{"compound": "Ga4Al3P3As4", "space_group": "R3m", "system": "neutral phosphorus self-interstitial (P_i), simulation box of 42 atoms", "method": "AK13", "remark": "doubtful", "net spin moment of the cell [μB]": 0.335, "largest spin moment on one atom [μB]": 0.053}
{"compound": "Li2PdBr6", "space_group": "P-31m", "system": "two-dimensional crystal, 4-layer slab", "method": "r2SCAN", "computed smallest direct gap [eV]": 1.445}
{"compound": "D022 TaAl3", "system": "iridium at the tantalum position (Ir_Ta), on 1 of 9 sublattice sites", "method": "LDA", "density of states within about 0.4 eV of the Fermi level [states/eV per atom]": 0.239}
{"compound": "Y3Ag3SnSe8", "space_group": "R-3m", "system": "cadmium at the silver position (Cd_Ag), on 1 of 6 sublattice sites", "method": "GAM", "computed widest gap near the Fermi level [eV]": 0.446, "computed gap between filled and empty levels [eV]": 0.000}
{"compound": "Ti6GaSn2", "space_group": "P31m", "system": "neutral vacant tin site (Va_Sn), simulation box of 27 atoms", "method": "HSE06", "density of states within about 0.4 eV of the Fermi level [states/eV per atom]": 0.686}
{"compound": "Nb2Fe", "space_group": "I4/mcm", "system": "(100) surface, 12.0 Å film", "method": "PET-OMat-S (machine-learned potential)", "surface energy [J/m²]": 2.32}
{"compound": "Cu2GeSe3", "space_group": "Cm", "method": "PBEsol", "lattice constant a [Å]": 6.767, "lattice constant b [Å]": 11.66, "lattice constant c [Å]": 3.974}
{"compound": "CsVS2O8", "space_group": "P-3", "system": "neutral lithium at an interstitial site (Li_i), simulation box of 36 atoms", "method": "r2SCAN", "net spin moment of the cell [μB]": 7, "largest spin moment on one atom [μB]": 1.917}
{"compound": "Sr3CaPd2Ni2As8", "space_group": "Cm", "method": "r2SCAN", "volume [Å³ per atom]": 20.8}
{"compound": "LiVF4", "space_group": "Cmmm", "system": "(100)-oriented surface, 9.6-Å-thick slab", "method": "PBEsol+SOC", "computed band gap [eV]": 0.00}
{"compound": "TaCu2Al", "space_group": "P4/mmm", "method": "optB88-vdW", "computed band gap [eV]": 0.00}
{"compound": "FrNaH2", "space_group": "P4/nmm", "system": "(100)-oriented surface, 4.5-Å-thick slab", "method": "r2SCAN", "computed band gap [eV]": 3.42}